[GGA-PBEsol] NbMo5PtCu [#25]: bulk modulus = 258 GPa
[MACE-MPA-0 (machine-learned potential)] Ga4NP2Sb [#156], +2% uniaxial strain along [1-100]: lowest optical-branch frequency at the BZ center (negative for an imaginary mode) = 41.67 cm⁻¹
[r²SCAN] CaIn2SnO6 [#146], +1.5% biaxial strain in the (10-10) plane, other dimensions held: lowest optical-branch frequency at the BZ center (negative for an imaginary mode) = 130.0 cm⁻¹, one-third of the trace of the high-frequency dielectric tensor = 4.127, direction-averaged n(0) = 2.031
[GGA-PBEsol] YZr2Ni2 [#139]: density of states within about 0.2 eV of the Fermi energy = 0.865 states/eV per atom, modulus of rigidity (Hill average) = 37.71 GPa, modulus of elasticity (Hill average) = 101.3 GPa, single-crystal elastic constant C11 = 166.8 GPa, single-crystal elastic constant C12 = 69.22 GPa, single-crystal elastic constant C13 = 91.50 GPa
[PET-OMat-S (machine-learned potential)] Mg2Zn3SSe4 [#160], -1.6% biaxial strain in the (10-10) plane: lowest optical-branch frequency at the BZ center (negative for an imaginary mode) = 33.92 cm⁻¹
[PET-OMat-S+D3(BJ) (machine-learned potential)] aluminum monotelluride [#166], +1.5% biaxial strain in the (0001) plane, other dimensions held: total energy per atom referenced to zero strain = 3.736 meV/atom, half-trace of the in-plane stress tensor (compression negative) = 1.265 GPa
[GGA-PBEsol] BaSr7Sn16 [#6]: enthalpy of formation = -0.55 eV/atom
[LDA] MgHgZn2Te4 [P3m1]: enthalpy of formation = -0.42 eV/atom
[SevenNet-l3i5 (machine-learned potential)] BaSr2Y4O9 [#146]: enthalpy of formation = -3.19 eV/atom
[GGA-PBEsol] Al5P2SbAs2 [C2]: static relative permittivity = 11.8
[PBEsol+DMFT] ZrNi2Si2 [Fmmm]: largest paramagnetic-state d-shell local moment at long times = 0.060 μB, max. instantaneous d moment = 0.966 μB, quasiparticle mass renormalization = 1.140
[optB88-vdW] Mo2Si3C5 [#160] (remark: doubtful: it includes the strain energy of another functional's geometry): enthalpy of formation = 0.14 eV/atom
[GGA-PBEsol] LiTiIrSn [#216]: average volume per atom = 15.2 Å³/atom
[r²SCAN] barium hexafluorostannate [#225]: unit cell dimension a = 9.119 Å, ρ_calc = 3.242 g cm⁻³, average nearest-neighbor distance = 2.049 Å, shortest Ba nearest-neighbour distance = 2.587 Å, maximum first-shell Ba–neighbour separation r_max = 2.587 Å
[PET-OMAD-S (machine-learned potential)] LaLu5WO12 [#1]: bulk modulus = 102 GPa
[r²SCAN] Ta2VRu3Co3Pt3 [#2]: density of states within about 0.4 eV of the Fermi energy = 0.679 states/eV per atom, highest Γ-point phonon frequency of the simulation cell = 261.5 cm⁻¹, energy of mixing ΔE_mix (reference states: VRuCoPt and TaRuCoPt, both in space group Pmmm) = 11.10 meV/atom